Q: What does r2SCAN with semicore states give for an O atom (bonded to 2 In and 2 Zn at 1.94 to 2.32 Å) in InGaZnO4 in a low-density amorphous state at 5.53 g/cm³ (defect-free, melt-quenched sample 4) (remark: such values missed their lab check; a learned potential made the glass; the sign means little, as η is near 1)?
A: The electric quadrupole coupling constant C_Q of the O-17 nucleus is 1.01 MHz.